We ran B3LYP on trigonal As2In4PSb (P3m1, no. 156) and found that its calculated largest energy gap near the Fermi level is 0.541 eV and its calculated HOMO-LUMO gap is 0.541 eV.